Calculated properties

| Formula | Symmetry | Case | Functional | Remark | Result |
|---|---|---|---|---|---|
| BrCsIRb | P4/mmm | under uniaxial strain of -3% in the [100] direction | r²SCAN+D4 | - | E_strained − E_unstrained 1.268 meV per atom; uniaxial tensile stress (negative in compression) -0.253 GPa |
| Be₂Cd₃SSe₄ | I4̄m2 | - | PET-MAD-S 1.6 (machine-learned potential) | - | minimum optical phonon frequency ω_min at the Γ point (imaginary modes negative) 22.99 cm-1 |
| HfSbV | I4/mmm | - | r2SCAN | - | formation energy per atom -0.41 eV per atom |
| MgB4 | Pnma | +2.4% biaxial strain in the (001) plane | PBEsol | doubtful: the gap is so narrow that the bands may be inverted | effective mass of electrons 0.45 mₑ |